{"formula": "monoclinic AgAlAsO4F", "sg": "C2/c, monoclinic", "xc": "DFT-HSE06", "calculated band gap [eV]": 3.61}
{"formula": "orthorhombic Cu-Au compound CuAu11", "sg": "Cmcm, orthorhombic", "xc": "DFT-r2SCAN", "formation energy [eV per atom]": 0.02}
{"formula": "hexagonal B5O3N3", "sg": "P-62m, hexagonal", "xc": "DD-RSH-CAM", "calculated excess of the least direct gap over the band gap by DD-RSH-CAM [eV]": 0.00}
{"formula": "hexagonal Mg-Ir compound MgIr", "sg": "P63/mmc, hexagonal", "case": "face: (0 0 1)", "xc": "a learned potential, on slabs that it relaxed and DFT didn't", "mean surface energy of the equilibrium shape, from slabs that a learned potential relaxed and DFT didn't [J/m²]": 1.70, "share of the equilibrium shape on its main form of face, from slabs that a learned potential relaxed and DFT didn't [%]": 25, "flatness of the equilibrium shape, from slabs that a learned potential relaxed and DFT didn't": 1.12, "elongation of the equilibrium shape, from slabs that a learned potential relaxed and DFT didn't": 1, "sphericity of the equilibrium shape, from slabs that a learned potential relaxed and DFT didn't": 0.97, "share of the equilibrium shape on {001}, from slabs that a learned potential relaxed and DFT didn't [%]": 16}